First-principles data

At the MS-B86bl level, CuPt4Ag3 (P3m1) (remark: doubtful: it includes the strain energy of another functional's geometry) shows a formation energy of 0.0 eV per atom.
At the GGA-PBEsol level, CoAu7Si2 (I4/mmm) (remark: doubtful) shows a formation energy of 0.1 eV per atom.
According to GGA-PBEsol, InSnCu2 (P-3m1) (P-3m1 order with 25% unlike pairs) has a formation energy of 0.0 eV per atom.
According to HSE06 hybrid DFT, PbBiSbB2O7 (R3) has a formation energy of -1.7 eV per atom.
According to PBEsol+D3(BJ), AgInS (Ima2) (remark: doubtful: it includes the strain energy of another functional's geometry) has a formation energy of -0.1 eV per atom.
At the r2SCAN meta-GGA level, Al2NiCu2 (I4/mmm) shows a formation energy of -0.4 eV per atom.
According to mBEEF, CdSnZn2O4 (Imm2) (remark: doubtful: it includes the strain energy of another functional's geometry) has a formation energy of -1.1 eV per atom.
According to r2SCAN meta-GGA, naldrettite (Pd2Sb) has a formation energy of -0.5 eV per atom.
According to PET-MAD-S 1.6 (machine-learned potential), K2NaLaF6 (I4/m) has a formation energy of -3.5 eV per atom.
According to DFT-LDA, AgGaGeSe4 (I-4) has a formation energy of -0.3 eV per atom.
According to GGA-PBEsol, Cu6Fe2GeS8 (P-4m2) (remark: not the ground state) has a formation energy of -0.4 eV per atom.
According to PET-MAD-S 1.6 (machine-learned potential), GeSe2 (Pa-3) (remark: doubtful: it includes the strain energy of another functional's geometry) has a formation energy of 0.0 eV per atom. Experimentally, GeSe2 (phase not stated) has a formation enthalpy of -90 kJ/mol (298 K).